Simulation summary

| formula | system | theory | remark | result |
|---|---|---|---|---|
| Ir(hfac)(CO)2 adsorbed on Ir(211) precovered with 5.5 H per nm² | 1.82 nm² cell, hfac: hexafluoroacetylacetonate | rev-vdW-DF2 | this method missed its lab check on clean surfaces | energy of adsorption (negative = exothermic) -2.89 eV |
| chd adsorbed on Mo(110) precovered with 2.3 acac per nm² | 1.75 nm² cell, acac: acetylacetonate, chd: 1,3-cyclohexadiene | RPBE//rev-vdW-DF2 | the same calculation in rev-vdW-DF2 missed its lab check on clean surfaces; the layer has a lower arrangement that the search missed | energy of adsorption (negative = exothermic) 0.89 eV |
| SiCl4 adsorbed on Ru/Si-terminated CsCl-type RuSi(110) precovered with 16.5 Ru per nm² | 0.97 nm² of surface per periodic cell | RPBE//rev-vdW-DF2 | the same calculation in rev-vdW-DF2 missed its lab check on clean surfaces; the program warned about an electronic state | energy of adsorption (negative = exothermic) 0.43 eV |
| MoOCl4 adsorbate on a bare m-HfO2(-111) slab | molecularly adsorbed at 0.76 per nm² | r2SCAN+rVV10 | not checked against measurements | adsorption energy, defined as E(adsorbate/surface) − E(surface) − E(free adsorbate) -3.11 eV |
| Ti(CH3CH(CH3)O)4 adsorbed on Si-terminated C54-TiSi2(111) precovered with 7.7 Cl per nm² | 1.82 nm² of surface per periodic cell | r2SCAN+rVV10//rev-vdW-DF2 | the same calculation in rev-vdW-DF2 missed its lab check on clean surfaces; the surface itself rearranges; an adsorbed state may be short-lived; may include a further rebuilding of the surface | energy of adsorption (negative = exothermic) -0.79 eV |
| RuH2(PF3)4 adsorbed on the Al-terminated RuAl(100) surface pre-covered by 13.6 H nm⁻² | 1.61 nm² of surface per periodic cell | rev-vdW-DF2 | this method missed its lab check on clean surfaces; an adsorbed state may be short-lived; it may split as it lands | energy of adsorption (negative = exothermic) -1.43 eV |
| TaBr5 adsorbed on Si-terminated TaSi2(10-12) precovered with 7.9 Cl per nm² | 1.53 nm² cell | optB88-vdW//rev-vdW-DF2 | the same calculation in rev-vdW-DF2 missed its lab check on clean surfaces; the surface itself rearranges; the layer rearranges into a lower form than its reference; may include a further rebuilding of the surface | energy of adsorption (negative = exothermic) -0.66 eV |
| CF2 adsorbed on bare diamond(100), with symmetric dimers (2×1) | coverage 0.99 per nm², intact | HSE06-D3//r2SCAN+rVV10 | the same calculation in r2SCAN+rVV10 missed its lab check | adsorption energy, defined as E(adsorbate/surface) − E(surface) − E(free adsorbate) -3.76 eV |
| Al(CH3)3 on the Al-terminated (100) surface of NiAl | - | r2SCAN+rVV10//rev-vdW-DF2 | the same calculation in rev-vdW-DF2 missed its lab check; some starts fell apart, so it may be short-lived | energy of adsorption (negative = exothermic) -1.74 eV; ΔEf (vs. Al(s), CH4(g), H2(g)) 0.44 eV |
| H2O2 on an initially clean (110) surface of GaAs | molecularly adsorbed at 0.74 per nm² | HSE06-D3//r2SCAN+rVV10 | the same calculation in r2SCAN+rVV10 missed its lab check; at best metastable, as a reacted form is lower in r2SCAN+rVV10 | adsorption energy, defined as E(adsorbate/surface) − E(surface) − E(free adsorbate) -0.86 eV |
| SiH3N(CH3)2 on NiSi(111) with mixed Ni/Si termination and an iPr-dad precoverage of 0.6 per nm² | 1.54 nm² cell, iPr-dad: 1,4-diisopropyl-1,4-diazabutadiene | RPBE//rev-vdW-DF2 | the same calculation in rev-vdW-DF2 missed its lab check on clean surfaces; an adsorbed state may be short-lived | energy of adsorption (negative = exothermic) 0.07 eV |
| TiI4 adsorbed on the C2H5-precovered Al-terminated Al3Ti(110) surface (5.7 C2H5/nm²) | 1.4 nm² of surface per periodic cell | rev-vdW-DF2 | this method missed its lab check on clean surfaces | energy of adsorption (negative = exothermic) -0.48 eV |
| H2O adsorbed on Ru(0001) precovered with 0.6 cymene per nm² | 1.59 nm² cell, cymene: p-cymene | rev-vdW-DF2 | this method missed its lab check on clean surfaces | energy of adsorption (negative = exothermic) -0.55 eV |
| Cl adatom on Rh(100) | - | RPBE//rev-vdW-DF2 | the same calculation in rev-vdW-DF2 missed its lab check | energy of adsorption (negative = exothermic) -3.16 eV; energy of formation from HCl(g) and H2(g) -0.96 eV |
| SiMe3Cl adsorbed on chlorinated α-Al2O3(0001), with 5.1 terminal Cl and 5.1 bridging OH per nm² | coverage 0.73 per nm², intact | HSE06-D3//r2SCAN+rVV10 | not checked against measurements | adsorption energy, defined as E(adsorbate/surface) − E(surface) − E(free adsorbate) -0.47 eV |
| adsorbed methanol (MeOH) on the bare (110) facet of InAs | molecularly adsorbed at 0.64 per nm² | RPBE-D3//r2SCAN+rVV10 | the same calculation in r2SCAN+rVV10 missed its lab check | adsorption energy, defined as E(adsorbate/surface) − E(surface) − E(free adsorbate) -0.68 eV |
| Zr(NEtMe)4 adsorbed on bare hexagonal La2O3(0001) | molecularly adsorbed at 0.83 per nm² | RPBE-D3//r2SCAN+rVV10 | not checked against measurements | adsorption energy, defined as E(adsorbate/surface) − E(surface) − E(free adsorbate) -2.16 eV |
| WF6 on the clean zb-ZnS(110) surface | molecularly adsorbed at 0.82 per nm² | RPBE-D3//r2SCAN+rVV10 | the same calculation in r2SCAN+rVV10 missed its lab check | adsorption energy, defined as E(adsorbate/surface) − E(surface) − E(free adsorbate) -0.02 eV |
| Al(CH3CH(CH2)CH3)2F adsorbed on Al-terminated D023-ZrAl3(110) | - | optB88-vdW//rev-vdW-DF2 | the same calculation in rev-vdW-DF2 missed its lab check; some starts fell apart, so it may be short-lived | energy of adsorption (negative = exothermic) -1.82 eV; formation energy referenced to solid Al and gas-phase CH4, HF and H2 1.72 eV |
| CoCp2 adsorbed on bare Pd(111) | molecularly adsorbed at 0.95 per nm² | r2SCAN+rVV10 | this method missed its lab check; partly dissociated, with a bond stretched by over 18% | adsorption energy, defined as E(adsorbate/surface) − E(surface) − E(free adsorbate) -2.27 eV |
| octafluorocyclobutane adsorbed on Si(111), with one CH3 on each top Si atom | molecularly adsorbed at 0.87 per nm² | ωB97M-V//r2SCAN+rVV10 | not checked against measurements | adsorption energy, defined as E(adsorbate/surface) − E(surface) − E(free adsorbate) -0.30 eV |
| Pt(111) with adsorbed CF4 | - | rev-vdW-DF2 | this method missed its lab check | energy of adsorption (negative = exothermic) -0.16 eV; energy of formation from HF(g), CH4(g) and H2(g) 2.35 eV |
| AlMe2(OiPr) adsorbed on hydroxylated bixbyite In2O3(111), with 3.4 bridging OH per nm² | coverage 0.56 per nm², intact | rev-vdW-DF2//r2SCAN+rVV10 | not checked against measurements; counts from the monomer, though the vapour can be largely dimers | adsorption energy, defined as E(adsorbate/surface) − E(surface) − E(free adsorbate) -2.52 eV |
| aniline adsorbed on GaN(0001), with three Cl for every four top Ga atoms | molecularly adsorbed at 0.95 per nm² | HSE06-D3//r2SCAN+rVV10 | not checked against measurements; the slab has an unscreened polarization field; a bond of the surface opens | adsorption energy, defined as E(adsorbate/surface) − E(surface) − E(free adsorbate) -0.82 eV |
| WF6 adsorbate on OCH3-modified α-cristobalite SiO2(101) (OCH3: 4.9 nm⁻²) | molecularly adsorbed at 0.61 per nm² | rev-vdW-DF2//r2SCAN+rVV10 | not checked against measurements | adsorption energy, defined as E(adsorbate/surface) − E(surface) − E(free adsorbate) -0.21 eV |
| SiMeCl3 adsorbed on bare monoclinic ZrO2(-111) | coverage 0.75 per nm², intact | rev-vdW-DF2//r2SCAN+rVV10 | not checked against measurements; at best metastable, as a reacted form is lower in r2SCAN+rVV10 | adsorption energy, defined as E(adsorbate/surface) − E(surface) − E(free adsorbate) -1.18 eV |
| ZrCl4 adsorbed on bare anatase TiO2(001) | coverage 0.78 per nm², intact | r2SCAN+rVV10 | not checked against measurements; the real surface's reconstruction is left out; the surface is metastable, as it has a lower form; a bond of the surface opens | adsorption energy, defined as E(adsorbate/surface) − E(surface) − E(free adsorbate) -4.10 eV |
| PH3/a-Si3N4 (4.3 F nm⁻², 4.3 NH nm⁻²) | molecularly adsorbed at 0.86 per nm² | ωB97M-V//r2SCAN+rVV10 | not checked against measurements; one small patch, and a learned potential made the glass; the surface is metastable, as it has a lower form | adsorption energy, defined as E(adsorbate/surface) − E(surface) − E(free adsorbate) -0.38 eV |
| Sc(N(CH3)2)3 adsorbed on Al/Sc-terminated Al3Sc(111) precovered with 3.4 CH3CH(CH2)CH3 per nm² | 2.03 nm² of surface per periodic cell | optB88-vdW//rev-vdW-DF2 | the same calculation in rev-vdW-DF2 missed its lab check on clean surfaces | energy of adsorption (negative = exothermic) -1.08 eV |
| MoO2Cl2 adsorbed on the Si-terminated Mo3Si(110) surface pre-covered by 17.7 Mo nm⁻² | 1.35 nm² of surface per periodic cell | RPBE//rev-vdW-DF2 | the same calculation in rev-vdW-DF2 missed its lab check on clean surfaces; an adsorbed state may be short-lived; it may split as it lands | energy of adsorption (negative = exothermic) -5.58 eV |
| HfCp(NMe2)3 adsorbed on a free monolayer of WS2 | molecularly adsorbed at 0.72 per nm² | ωB97M-V//r2SCAN+rVV10 | not checked against measurements | adsorption energy, defined as E(adsorbate/surface) − E(surface) − E(free adsorbate) -0.91 eV |
| WF6 adsorbed on fluorinated wurtzite ZnO(0001), with 5.6 bridging F per nm² | molecularly adsorbed at 0.92 per nm² | HSE06-D3//r2SCAN+rVV10 | not checked against measurements; the slab has an unscreened polarization field; at best metastable, as a reacted form is lower in r2SCAN+rVV10; a bond of the surface opens | adsorption energy, defined as E(adsorbate/surface) − E(surface) − E(free adsorbate) -1.04 eV |